Calculated properties

Crystal, System, Theory, Remark, Result
anatase TiO2 with 2 Al for Ti and 1 Mo for Ti in 8 formula units, "lowest arrangement found, stress-free, space group Cm", r²SCAN+rVV10, not checked against measurements, average bond length at the Ti sites 1.937 Å; effective co-ordination number of titanium 5.8; average bond length at the Al sites 1.902 Å; effective co-ordination number of aluminum 5.9; average bond length at the Mo sites 1.903 Å; effective co-ordination number of molybdenum 5.9
anatase TiO2 with 1 Al for Ti and 1 Sb for Ti in 8 formula units, "lowest arrangement found, stress-free, space group P-42m", r²SCAN+rVV10, not checked against measurements, average bond length at the Ti sites 1.945 Å; min. Ti bond length 1.886 Å; effective co-ordination number of titanium 5.9; maximum displacement of titanium atoms from their ideal sites 0.06 Å; average bond length at the Al sites 1.903 Å; min. Al bond length 1.889 Å
12-formula-unit anatase TiO2 cell containing 2 Al_Ti and 1 oxygen vacancy (V_O), "lowest-energy arrangement identified, zero stress, space group C2/m", r²SCAN+rVV10, not checked against measurements, average bond length at the Ti sites 1.930 Å; min. Ti bond length 1.788 Å; effective co-ordination number of titanium 5.7; maximum displacement of titanium atoms from their ideal sites 0.30 Å; average bond length at the Al sites 1.838 Å; min. Al bond length 1.808 Å
16-formula-unit anatase TiO2 cell containing 1 substitutional Y_Ti and 1 interstitial H_i, "min-energy config. found, stress = 0, SG Pm", r²SCAN+rVV10, not checked against measurements, average bond length at the Ti sites 1.944 Å; min. Ti bond length 1.825 Å; effective co-ordination number of titanium 5.8; maximum displacement of titanium atoms from their ideal sites 0.17 Å; average bond length at the Y sites 2.179 Å; min. Y bond length 2.118 Å
rutile TiO2 supercell (8 formula units) containing 2 oxygen vacancies and 2 Pb substituting for Ti, "most stable configuration found, cell and ions fully relaxed, Cm symmetry", r²SCAN+rVV10, not checked against measurements; the rutile cell is probably only metastable; the rutile cell is partly reconstructed, average bond length at the Ti sites 1.914 Å; min. Ti bond length 1.765 Å; effective co-ordination number of titanium 4.9; maximum displacement of titanium atoms from their ideal sites 0.49 Å; average bond length at the Pb sites 2.385 Å; min. Pb bond length 2.207 Å
anatase TiO2 with 1 Ca for Ti and 1 O vacancy in 8 formula units, "lowest arrangement found, stress-free, space group Cm", r²SCAN+rVV10, not checked against measurements; the anatase cell is probably only metastable, average bond length at the Ti sites 1.919 Å; min. Ti bond length 1.785 Å; effective co-ordination number of titanium 5.4; maximum displacement of titanium atoms from their ideal sites 0.29 Å; average bond length at the Ca sites 2.270 Å; min. Ca bond length 2.168 Å
brookite TiO2 with 1 Al for Ti and 1 Cl for O in 16 formula units, "most favorable arrangement found, P1 symmetry, no external stress", r²SCAN+rVV10, not checked against measurements; the brookite cell's phonons weren't tested, average bond length at the Ti sites 1.940 Å; effective co-ordination number of titanium 5.5; average bond length at the Al sites 1.896 Å; effective co-ordination number of aluminum 5.3
anatase TiO2 with 2 Al for Ti and 1 O vacancy in 8 formula units, "one quasi-random cell, stress-free, space group P-1", r²SCAN+rVV10, not checked against measurements; the anatase cell is partly reconstructed, average bond length at the Ti sites 1.931 Å; min. Ti bond length 1.778 Å; effective co-ordination number of titanium 5.4; maximum displacement of titanium atoms from their ideal sites 0.50 Å; average bond length at the Al sites 1.819 Å; min. Al bond length 1.778 Å